formula & symmetry & case & functional & remark & result \\
\hline
monoclinic ZrO2 & P21/c & Al on Zr's site next to C on O's site, charge +2, spin 1/2, on the O site with 3 Zr at a mean 2.09 Å, about C1 symmetry & HSE & - & total net spin on aluminum atoms 0.03 electrons; total net spin on carbon atoms 0.52 electrons; total net spin on oxygen atoms 0.27 electrons; total net spin on zirconium atoms 0.18 electrons \\
HfZrO$_4$ & #7 & defect pair of a H interstitial defect and Al incorporated on the Zr sublattice, spin-1/2 center of approximate C1 symmetry in the -1 charge state, polar o-phase, Hf and Zr ordered on alternate (001) planes & DD-PBE0 on HSE06 geometries & this charge is never the stable one & total net spin on aluminum atoms 0.00 electrons; total net spin on hydrogen atoms 0.01 electrons; total net spin on hafnium atoms 0.15 electrons; total net spin on oxygen atoms 0.31 electrons; total net spin on zirconium atoms 0.53 electrons \\
wurtzite AlN & - & defect pair of Zr incorporated on the Al sublattice and O incorporated on the N sublattice, Q = +1, S = 1/2, point group ~Cs & r2SCAN on HSE06 geometries & - & total net spin on aluminum atoms 0.13 electrons; total net spin on nitrogen atoms 0.17 electrons; total net spin on oxygen atoms 0.07 electrons; total net spin on zirconium atoms 0.64 electrons \\
corundum (Al$_2$O$_3$) & - & defect pair of Mg incorporated on the Al sublattice and C incorporated on the Al sublattice, q = +3, S = 3/2, approximately C1 symmetry & DD-PBE0 on HSE06 geometries & the ground state is unsure & total net spin on aluminum atoms -0.07 electrons; total net spin on carbon atoms 0.00 electrons; total net spin on magnesium atoms 0.00 electrons; total net spin on oxygen atoms 3.06 electrons \\
hexagonal BN & - & defect pair of a vacant N site and Al incorporated on the B sublattice, charge 0, S = 1/2, close to C2 site symmetry, experimental lattice parameters & r2SCAN on HSE06 geometries & - & total net spin on aluminum atoms 0.12 electrons; total net spin on boron atoms 0.76 electrons; total net spin on nitrogen atoms 0.13 electrons \\
alpha-quartz SiO$_2$ & - & defect pair of Ga incorporated on the Si sublattice and Al incorporated on the Si sublattice, q = -1, S = 1/2, approximately C1 symmetry & r2SCAN on HSE06 geometries & - & total net spin on aluminum atoms -0.01 electrons; total net spin on gallium atoms -0.01 electrons; total net spin on oxygen atoms 1.01 electrons; total net spin on silicon atoms 0.00 electrons \\
rutile TiO2 & P42/mnm & Al on Ti's site next to interstitial H, charge -1, spin 1/2, about C1 symmetry & DD-PBE0 on HSE06 geometries & - & total net spin on aluminum atoms 0.00 electrons; total net spin on hydrogen atoms 0.00 electrons; total net spin on oxygen atoms 0.04 electrons; total net spin on titanium atoms 0.96 electrons \\
tetragonal SrTiO3 & I4/mcm & Al on Ti's site next to interstitial H, charge +1, spin 1/2, about C1 symmetry & HSE & some of the distortion may be the host's own & total net spin on aluminum atoms -0.01 electrons; total net spin on hydrogen atoms -0.01 electrons; total net spin on oxygen atoms 1.05 electrons; total net spin on strontium atoms -0.01 electrons; total net spin on titanium atoms -0.02 electrons \\
cubic diamond (C) & - & Al-vacancy complex, defect charge -1, electronic spin 1, close to trigonal D$_{3d}$ symmetry & PBEsol on HSE06 geometries & - & total net spin on aluminum atoms 0.07 electrons; total net spin on carbon atoms 1.93 electrons \\
tetragonal rutile SnO$_2$ & - & defect pair of Nb incorporated on the Sn sublattice and Al incorporated on the Sn sublattice, Q = +1, S = 1/2, point group ~Cs & r2SCAN on HSE06 geometries & - & total net spin on aluminum atoms -0.01 electrons; total net spin on niobium atoms 0.00 electrons; total net spin on oxygen atoms 1.03 electrons; total net spin on tin atoms -0.02 electrons \\
c-In$_2$O$_3$ & - & defect pair of Zn incorporated on the In sublattice and Al incorporated on the In sublattice, 0 charge state, spin-1/2, at In sites with 6 and 6 O neighbors at average distances of 2.18 and 2.19 Å respectively, near-C1 symmetry & PBEsol on HSE06 geometries & a lower, rearranged state exists & total net spin on aluminum atoms -0.01 electrons; total net spin on indium atoms -0.01 electrons; total net spin on oxygen atoms 1.00 electrons; total net spin on zinc atoms 0.01 electrons \\
Si$_2$N$_2$O & #36 & defect pair of an O-on-N antisite defect and Al incorporated on the Si sublattice, q = -1, S = 1/2, approximately C1 symmetry & DD-PBE0 on HSE06 geometries & this charge is never the stable one & total net spin on aluminum atoms 0.00 electrons; total net spin on nitrogen atoms 0.21 electrons; total net spin on oxygen atoms 0.14 electrons; total net spin on silicon atoms 0.65 electrons \\
4H-SiC & - & defect pair of Mg incorporated on the Si sublattice and Al incorporated on the Si sublattice, 4H polytype, Si(h) and Si(k) sites, q = 0, S = 3/2, symmetry ~Cs & HSE & - & total net spin on aluminum atoms 0.01 electrons; total net spin on carbon atoms 2.75 electrons; total net spin on magnesium atoms 0.16 electrons; total net spin on silicon atoms 0.08 electrons \\